Crystal	System	Method	Remark	Result
a free-standing (100) film of 6 cation layers cut from polar orthorhombic (Pca21) HfO2	polar axis c, with 1 HCl taken up on each face per 25 Å² cell	r2SCAN+rVV10	not checked against measurements	mean interplanar spacing of cation planes 1 and 2 over both film surfaces, indexed from each surface inwards 2.627 angstrom; mean interplanar spacing of cation planes 2 and 3 over both film surfaces, indexed from each surface inwards 2.624 angstrom; mean interplanar spacing of cation planes 3 and 4 over both film surfaces, indexed from each surface inwards 2.621 angstrom
substrate-free Hf₀.₅Zr₀.₅O₂ film 5 cation layers thick, cut parallel to the (101) plane of the tetragonal P42/nmc crystal	indexed on a 3.6 × 3.6 × 5.2 Å cell, Hf and Zr in alternate planes, with 5 H2O taken up on each face per 45 Å² cell	r2SCAN+rVV10	not checked against measurements; some molecules are loosely bound and turn easily; sensitive to the arrangement of H	cation layer 1–2 spacing (numbering from the higher-E_vac side) 3.000 angstrom; cation layer 2–3 spacing (numbering from the higher-E_vac side) 2.974 angstrom; cation layer 3–4 spacing (numbering from the higher-E_vac side) 2.965 angstrom; cation layer 4–5 spacing (numbering from the higher-E_vac side) 2.980 angstrom